Crystal  Theory  Result
O adsorbed on monolayer Ni on Pt(111) under -4% strain  PET-MAD (a learned potential)  energy of adsorption of oxygen at 1/4 ML surface coverage -4.40 eV; O adsorption energy (θ = 1/4 → 1/2 ML) -3.66 eV; E_ads(O) from 1/2 to 1 ML -2.15 eV; out-of-plane O vibration frequency at 1/4 monolayer 486 cm^-1
sodium hopping along the O-Si⁴⁺-O unit at site 15, with Si-O-Si bond angles of 143° and 135°, at the -1.5%-strained SiO2/Si(001) interface (model B, net charge +1)  PET-MAD (a learned potential)  hop reaction energy (EFS − EIS) -1.03 eV; migration barrier 0.0953 eV
O on W(110) exposed to 300 L O2 at 600 K  the mean of r2SCAN and BEEF-vdW  differential O adsorption energy at the final coverage -3.38 eV; mean ΔE_ads per adsorbed O atom -3.85 eV
B jump along Si¹⁺→O→Si⁴⁺ (crossing no. 34, θ(Si–O–Si) = 164°) in SiO2/Si(110) interface structure A strained by +0.7%  HSE06 (CP2K, on relaxed structures)  defect formation energy relative to the atom in c-Si 1.92 eV; hop reaction energy (EFS − EIS) 0.201 eV
a (21-30) grain boundary in Ru with its tight atom taken out  r2SCAN meta-GGA  energy of segregation per defect -2.61 eV; GB energy 1.97 J/m²; GB expansion eGB 0.293 Å; grain boundary specific resistivity 0.6276 fΩ m²
O2 on Al(111), with oxygen at 3/4 ML  r2SCAN (VASP)  O2 dissociation barrier 0.00 eV; E_ads(O2, dissociative) -11.1 eV; work function prior to adsorption of O2 4.49 eV
Sb for Si in plane 2 (site 2, with 4 Si as neighbours) at a contact of amorphous Ti0.50Si0.50 on Si, sample 10  HSE06 with spin–orbit coupling  bulk-to-site segregation energy -0.641 eV; change in electron barrier height (ΔΦB,n) -0.327 eV
O2 on Zr(0001) in the presence of 3/4 ML of O adatoms  the mean of r2SCAN and BEEF-vdW  O2 dissociation barrier 0.00 eV; E_ads(O2, dissociative) -9.94 eV; work function prior to adsorption of O2 4.15 eV
In for Si in plane 2 (site 2, with 1 Hf and 4 Si as neighbours) at a contact of amorphous Hf0.50Si0.50 on Si, sample 3  r2SCAN meta-GGA  volume expansion caused by the dopant 7.94 Å3; energy change remaining after removal of the dopant -8e-05 eV; absolute value of the volume change that persists after the dopant is removed 0.56 Å3
sample 8 of the Si/amorphous Ti0.50Si0.50 junction with Si replaced by B at site 7 of the film (neighbour shell of 6 Ti and 2 Si)  r2SCAN meta-GGA  volume expansion caused by the dopant -7.78 Å3; energy change remaining after removal of the dopant 0.00082 eV; absolute value of the volume change that persists after the dopant is removed 0.12 Å3
P migration along the Si⁰–Si²⁺–O path at the Si(111)/SiO2 interface under -3.1% strain (model A, entry 60, Si–Si distance 2.39 Å, Si–O–Si angle 147°)  HSE06 hybrid DFT  defect formation energy relative to the atom in c-Si 1.07 eV; hop reaction energy (EFS − EIS) 1.90 eV; migration barrier 1.90 eV
the insertion of SiHCl into Cl2HSi-NH2  ωB97M-V (Psi4, def2-TZVPD)  complex binding energy 74.30 kJ/mol; energy of the insertion transition state relative to the free reactants -17.57 kJ/mol; ΔrE -166.86 kJ/mol
O* on +4%-strained Rh_ML/Ir/Rh(111)  PET-MAD (a learned potential)  energy of adsorption of oxygen at 1/4 ML surface coverage -3.05 eV; O adsorption energy (θ = 1/4 → 1/2 ML) -2.55 eV; E_ads(O) from 1/2 to 1 ML -1.71 eV; out-of-plane O vibration frequency at 1/4 monolayer 462 cm^-1
O adsorbed on monolayer Mo on Pd/Pt(111)  the mean of r2SCAN and BEEF-vdW  energy of adsorption of oxygen at 1/4 ML surface coverage -4.16 eV; O adsorption energy (θ = 1/4 → 1/2 ML) -4.12 eV; energy change on swapping the surface and subsurface layers under oxygen 0.64 eV/atom
interfacial Si hopping in Si(001)/SiO2 (model B, strain ε = +3.0%, route Si³⁺-O-Si⁴⁺, across #1, Si-O-Si = 123°)  HSE06 hybrid DFT  defect formation energy relative to the atom in c-Si 2.73 eV; hop reaction energy (EFS − EIS) 0.355 eV
Si⁴⁺–O–Si⁴⁺ hopping path for Pt across site 16 of a-SiO2 structure F (θ(Si–O–Si) = 126°)  HSE06 (VASP, on relaxed structures)  defect formation energy relative to the atom in c-Si 4.22 eV; hop reaction energy (EFS − EIS) -1.01 eV